First-principles data

Te impurity at the P site of the TiN(001)/InP(001) heterointerface (1.43×10¹⁴ cm⁻²) was studied in HSE06 (remark: the Fermi level reaches a band edge; a lone dopant may differ; an idealized interface; the same calculation in r2SCAN failed its lab check on Si and Ge), where its n-type Schottky barrier ΦBn equals 0.32 eV and its SBH for holes equals 1.03 eV.
Within r2SCAN+rVV10, Cmcm YGe3(010) on F-43m GaSb(100) is found to have a minimum interfacial distance of 2.71 Å.
F-43m BeTe(110) on R-3m CuInO2(11-20) was studied in r2SCAN+rVV10, where its W_sep equals 1.02 J/m2, its minimum interfacial distance equals 1.51 Å and its interface dipole potential step ΔV equals 0.77 eV.
Within r²SCAN, a crystalline HfZrC2 electrode on a-ZrO2, with 7 O/nm² at the interface (remark: a learned potential made the glass; this method failed its lab check) is found to have an effective gate work function φm,eff of 3.640 eV.
Within r²SCAN, PdSb on a CdSe(0001) substrate is found to have an interfacial energy of 0.64 J/m2.
NiAl(111) (Pm-3m) covered by ZrO2(101) (P4_2/nmc) was studied in r2SCAN+rVV10 (remark: this method missed its lab check), where its out-of-plane electronic dielectric constant of the film equals 5.12.
Within r²SCAN, Ni_Ti at the TiSi(101)/Si(001) interface (1.69×10¹⁴ cm⁻²) (remark: another sort of site lies lower; a lone dopant may differ; an idealized interface; this method failed its lab check) is found to have a dopant energy at the interface relative to that in bulk TiSi of -0.22 eV and an n-type SBH modulation by the interfacial dopant, relative to the undoped contact of 0.10 eV.
Within r2SCAN+rVV10, NaH(100) (Fm-3m) covered by ScAlN2(010) (Pmc2_1) [wurtzite (10-10)] is found to have a W_sep of 1.01 J/m2, a minimum interfacial distance of 2.11 Å and an interface dipole potential step ΔV of 0.44 eV.
Within r²SCAN, a crystalline NiRu electrode on a-HfSiO4, with 2 O/nm² at the interface (remark: a learned potential made the glass; this method failed its lab check) is found to have an effective gate work function φm,eff of 5.076 eV.
Within r²SCAN, amorphous Zr0.9Ga0.1O1.95 on GaN (remark: a learned potential made the glass) is found to have a density of the insulating layer of 5.135 g/cm^3 and an optical dielectric constant of the insulator of 4.337.
a crystalline Sc3Zr electrode on a-ZrO2, with 4.5 O/nm² at the interface was studied in r²SCAN (remark: a learned potential made the glass; this method failed its lab check), where its effective gate work function φm,eff equals 3.283 eV.
ZrVSi on a GaN(000-1) substrate was studied in r2SCAN with HSE06 band edges (remark: this method failed its lab check), where its Ec − EF at the interface equals 0.74 eV and its EF − Ev at the interface equals 2.41 eV.